Simulation summary

At the r2SCAN level, NiAu2Zn in P4mm shows an atomic volume of 14.6 Å³/atom.